r2SCAN run on Cu_Ir at the Σ5 (310)[001] STGB of CsCl-type IrAl, substitutional at the most open Ir site, one solute per 0.85 nm² (remark: not checked against measurements) finished: energy of the segregated solute minus that of the solute on a substitutional site in bulk IrAl = 0.12 eV